MACE-MPA-0 (machine-learned potential) run on CaBiO2Cl in P21/m finished: heat of formation = -2.19 eV per atom
r2SCAN+D3(BJ) run on BrI5In2K2 in P1 finished: heat of formation = -1.28 eV per atom
MACE-MPA-0 (machine-learned potential) run on Hf2Nb2Ta3TiC8 in P1 finished: heat of formation = -0.79 eV per atom
TM run on Pt3S3Se2Te in Cm (remark: doubtful: it includes the strain energy of another functional's geometry) finished: heat of formation = -0.36 eV per atom
r2SCAN meta-GGA run on Br2Cl4Rb2Sn in I4/mmm finished: heat of formation = -1.68 eV per atom
SevenNet-l3i5 (machine-learned potential) run on TaCoP in Pnma finished: heat of formation = -0.86 eV per atom
DFT-LDA run on BaO32PbTa15 in R3 (remark: doubtful: it includes the strain energy of another functional's geometry) finished: heat of formation = -3.03 eV per atom
vdW-DF2 run on Ca2N2Rh2SiSn in P2_1/m (remark: doubtful: it includes the strain energy of another functional's geometry) finished: heat of formation = -0.72 eV per atom
r2SCAN meta-GGA run on AgY2 in P-62m finished: heat of formation = -0.20 eV per atom
HSE06 hybrid DFT run on CaBi in P4/mmm (remark: doubtful: it includes the strain energy of another functional's geometry) finished: heat of formation = -0.79 eV per atom
DFT-LDA run on CeAgAs2 in P4/nmm (remark: doubtful: it includes the strain energy of another functional's geometry) finished: heat of formation = -0.78 eV per atom
WC run on La2ScAg in P4mm (remark: doubtful: it includes the strain energy of another functional's geometry) finished: heat of formation = -0.08 eV per atom